DFT results

ordered Hf₀.₅Zr₀.₅O₂ [#4], Ba_Zr, chemically ordered alloy by HSE (remark: the host's gap may be too narrow) → (0/2-) transition level above the valence band 1.58 eV, (0/2-) transition level below the conduction band 4.16 eV
diamond cubic Si [Fd-3m], Au on Si's site next to Bi on Si's site, in its lowest form at each charge by DD-r2SCAN (remark: the spin is unsure) → (0/1-) acceptor level above the valence band 0.69 eV, pressure coefficient of the energy separation from the VBM up to the (0/-1) level 4 meV/GPa, pressure coefficient of the energy separation from the (0/-1) level up to the CBM -21 meV/GPa
alpha-aluminium oxide [#167], Hᵢ–Si_Al center, μ_tot(q = -1) = 1 μB, μ_tot(q = -2) = 0 μB, q = -2 in a metastable atomic configuration by r²SCAN (remark: this method missed its lab check) → (1-/2-) double acceptor level above the valence band 6.53 eV, (1-/2-) double acceptor level below the conduction band 0.62 eV
monoclinic hafnium dioxide, V_O–N_O center, O sites: CN = 4 to Hf, d_avg = 2.20 Å, and CN = 4 to Hf, d_avg = 2.20 Å, M = 1 μB (q = 0), 0 μB (q = -1), metastable at q = 0 by HISS (remark: this method missed its lab check) → (0/1-) acceptor level above the valence band 4.64 eV, (0/1-) acceptor level below the conduction band 1.94 eV